Simulation summary

According to transition-state theory on r2SCAN-D4//PBE0-D3(BJ), the gas-phase reaction Mo(NEt2)5 → MoH(NEt2)4 + EtN=CHMe (remark: not checked against measurements) has a log10[k∞(200 °C)/s⁻¹] of -3.7, a log10[k∞(300 °C)/s⁻¹] of -0.7 and a log10[k∞(400 °C)/s⁻¹] of 1.4.
At the DD-r2SCAN level, interstitial O in alpha-quartz SiO2 (P3221) (net spin 1 μB at charge -1 and 0 μB at charge -2, in a metastable form at charge -1) (remark: such values missed their lab check) shows a structural relaxation energy of the q = -1 state from the atomic positions of the q = -2 state of 2.07 eV, a Huang–Rhys factor S for relaxation in charge state -1 from the geometry of charge state -2 of 54, a ħΩ (charge -1, -1/-2 configuration coordinate) of 34 meV, a structural relaxation energy of the q = -2 state from the atomic positions of the q = -1 state of 2.34 eV, a Huang–Rhys factor S for relaxation in charge state -2 from the geometry of charge state -1 of 59 and a ħΩ (charge -2, -1/-2 configuration coordinate) of 36 meV.